Simulation summary

At the HSE level, Hf on Ga's site next to Li on Ga's site in β-Ga2O3 in C2/m (in its lowest form at each charge) (remark: the supercell may bias an open shell's anisotropy; not checked against measurements) shows a hydrostatic strain-induced shift in formation energy for charge state q = 0 at ΔV/V = -1.5% of 179 meV, a hydrostatic strain-induced shift in formation energy for charge state q = 0 at ΔV/V = +1.5% of -185 meV, a change in defect formation energy at -2% biaxial strain in the (001) plane for charge state 0 of 284 meV, a change in defect formation energy at +2% biaxial strain in the (001) plane for charge state 0 of -334 meV, a strain-induced shift in formation energy for charge state q = 0, uniaxial stress along [100], ε = -1% of 45 meV and a strain-induced shift in formation energy for charge state q = 0, uniaxial stress along [100], ε = +1% of -45 meV.
According to r2SCAN+rVV10, MeOH adsorbed on bare Si(111), with adatoms and rest atoms (2×2) (coverage 0.65 per nm², intact) has a surface distortion energy of 0.06 eV, an E(adsorbate in adsorbed geometry) − E(relaxed free adsorbate) of 0.05 eV, an interaction energy between the distorted adsorbate and distorted surface of -0.69 eV, a nonlocal vdW term of the adsorption energy of -0.13 eV, a ΔZPE of adsorption of 0.05 eV and a highest harmonic vibrational frequency of the adsorbate of 3706 cm⁻¹.
According to r2SCAN molecular dynamics, the recoil ejection of CuO from the surface of O-modified Cu(111) (1.5 O nm⁻² added to the bare surface) (CuO with its shared ligands kicked outward normal to the surface, its Cu bonded to 9 surface Cu atoms and its O atoms making 2 bonds to surface Cu, Cu 1.09 Å under the uppermost atom, 0.66 nm², 0 K, one run at 7.744 eV recoil) has an outward z-displacement of CuO at time 129.76 fs of 3.54 angstrom and an outward z-displacement of CuO at time 176.45 fs of 4.02 angstrom.
According to HSE, zinc on the germanium site in argutite (GeO2) (charge +1, spin 3/2, about C2h symmetry, nucleus: Zn with 6 O at 1.95 to 2.06 Å, part of the defect, 2.06 Å from the atom with the most spin) (remark: the isotropic part lacks core polarization) has a ⁶⁷Zn A-tensor principal value closest to zero of -18.0 MHz, an intermediate-magnitude principal value of the ⁶⁷Zn hyperfine tensor of -23.5 MHz and a zinc-67 hyperfine interaction along the principal axis of strongest coupling of -43.0 MHz.
At the RPBE on rescaled r2SCAN geometries level, a suspended (111)-oriented film, 1.18 nm in thickness, of Mo in Im-3m (13 atomic planes, ordered array of 5.8 F adatoms per nm² on the upper surface, at 300 K, current flow in the [10-1] direction) (remark: not checked against measurements) shows a G_ball/W of 6.35 G₀/nm, an area-normalized ballistic conductance of 0.413 ×10¹⁵ S/m², a conductance per unit cross section relative to bulk in the ballistic limit of 0.354, a σ/σ_bulk (same constant τ) of 0.105 and a fraction of the adsorbate-free film's ballistic conductance along the same lattice direction of 0.818.
At the GGA-PBEsol level, random substitution of silicon by indium in NiSi in Pnma (Si-site fraction 6%, overall site fraction 3.1/100) shows an electronic density of states at the Fermi energy, N(EF) of 0.27 states/(eV atom).
At the r2SCAN on HSE06 geometries level, carbon on the oxygen site in A-La2O3 (net charge 0, electron spin 1, O position with 6 × La at d_avg = 2.73 Å, defect symmetry ≈ C2h) shows a total carbon spin population of 1.60 electrons, a total lanthanum spin population of 0.22 electrons and a total oxygen spin population of 0.18 electrons.
According to B3LYP-D4/C-PCM, acid hydrolysis of the Hf–N bond by aqueous H3O⁺ in the Hf(OH)3-NHHf(OH)3 cluster model of an oxidized hafnium nitride surface (3 more waters included explicitly, 1 mol dm⁻³ etchant, proceeds by hydrolysis) (remark: this method missed its lab check; the vibrations don't confirm a saddle; the metal has fewer neighbors than in many solids, so may react far more easily than its film; the metal may hold too few waters; ωB97M-V's barriers on metals are below measured ones; forms with a further bridge, which can be much lower, were left out) has a Gibbs free energy rise ΔG (25 °C, between the two barrier-defining points of ωB97M-V) of 44.4 kJ mol⁻¹.
At the rev-vdW-DF2 level, the MoCl4* → MoCl3* + Cl* step on Mo3Si(110) with Si termination and 7.4 Cl per nm² preadsorbed (simulation cell of 1.35 nm² in the surface plane) (remark: this method missed its lab check on clean surfaces' barriers; the layer rearranges into a higher form than its reference, and a lower one may exist; any barrier to entering the layer is left out) shows a TS energy vs. gas-phase reactant of -0.41 eV.
According to HSE, substitutional C on the Si site near the Si3N4 surface covered with SiO2 (distance to interface 2 = 1.8 Å, in a-SiO2, nearest neighbors 1 × N, 3 × O) (remark: one site in one model; one charge is only metastable; includes a wider rearrangement of the stack; its depth differs with its charge; this method missed its lab check) has a thermodynamic charge-state transition energy (0/-1) measured from the valence band top of amorphous Si3N4 of 5.57 eV, a depth of the (0/-1) defect level below the conduction band edge of amorphous Si3N4 of -1.13 eV, a thermodynamic charge-state transition energy (0/-1) measured from the valence band top of amorphous SiO2 of 7.91 eV and a depth of the (0/-1) defect level below the conduction band edge of amorphous SiO2 of -0.44 eV.
At the r2SCAN on r2SCAN+rVV10 geometries level, a surface O atom (bonded to Si, and to Si of the adsorbate; 0.3 Å below the adsorbate-free surface's top heavy atom) beside the adsorbed product of the step O-SiHMe(OEt)* + O3 → O-SiH(OEt)(OOOMe)* (earlier: SiHMe(OEt)2 binds at O-H and loses OEt as EtOH) on α-cristobalite SiO2(101) with 4.9 single silanols per nm² (coverage 0.61 per nm²) (remark: the product may have lower forms) shows a Q_Bader of O (ground state) of -1.63 e and a final-state partial charge on O from Bader analysis, including the charge of the core hole of -0.91 e.
At the HSE level, a complex of nitrogen on the oxygen site and fluorine on the oxygen site in polar orthorhombic HfO2 in Pca21 (charge -1, spin 1/2, on the O site with 3 Hf at a mean 2.10 Å and the O site with 4 Hf at a mean 2.18 Å, about C1 symmetry, nucleus: Hf with 7 O at 2.04 to 2.24 Å, 3.37 Å from the atom with the most spin) (remark: this charge is never the stable one; the electron may be partly the host's own) shows a local spin population from Voronoi analysis of 0.020 electrons, a PAW-sphere s spin population of the atom of 0.001 electrons and a Nd↑ − Nd↓ in the atom's PAW sphere of 0.019 electrons.